First-principles data

crystal & case & theory & remark & result \\
\hline
amorphous HfO2 film surface with an areal OH density of 6.7/nm² & reaction O-H* + InMe3 → O-InMe2* + CH4 (InMe3 = trimethylindium) at a full inhibitor layer of aniline (bound by aniline + OH* → C6H6N* + H2O; 4.2 per nm²), 1.19 nm² cell, gas at 10 Pa & transition-state theory on optB88-vdW//r2SCAN+rVV10 & not checked against measurements; one patch of a glass that a learned potential made; with estimated vibrations & Arrhenius activation energy of the surface reaction starting from the adsorbed state at 250 °C 1.38 eV; base-10 logarithm of the unimolecular rate constant from the adsorbed state in s⁻¹ at 250 °C -4.1; log10 kr (reverse reaction, kr in s⁻¹) at 250 °C -6.4; log10 of the reaction probability per impingement at T = 250 °C -14.4 \\
bare TiN(100) & reaction [C8H17S]* + Ru(EtCp)2 → EtCp* + [C8H17S]Ru(EtCp) (Ru(EtCp)2 = bis(ethylcyclopentadienyl)ruthenium) at a full inhibitor layer of 1-octanethiol (bound by OctSH → C8H17S* + ½ H2; 5.6 per nm²), less one molecule per cell,, 1.78 nm² cell & r2SCAN+rVV10 & not checked against measurements; from a constrained structure, not a true saddle; the reference layer relaxed to a lower form & transition-state level, with the zero of energy at the separated reactants 7.58 eV; activation barrier from the adsorbed state 8.14 eV \\
amorphous SiO2 film surface with an areal OH density of 4.1/nm² & reaction O-H* + Ru(EtCp)(NC4H4) → O-Ru(EtCp)* + pyrrole (Ru(EtCp)(NC4H4) = (ethylcyclopentadienyl)(pyrrolyl)ruthenium) at a full inhibitor layer of (dimethylamino)trimethylsilane (bound by SiMe3(NMe2) + H* → SiC3H9* + C2H7N; 2.8 per nm²), 1.45 nm² cell & ωB97M-V//r2SCAN+rVV10 & not checked against measurements; one patch of a glass that a learned potential made; the slab has a lower form & transition-state level, with the zero of energy at the separated reactants -0.01 eV; activation barrier from the adsorbed state 0.74 eV; shift of the transition-state energy by the inhibitor, inhibited less uninhibited surface, each at its best site 0.32 eV; reaction energy from the separated reactants to the separated products 0.94 eV \\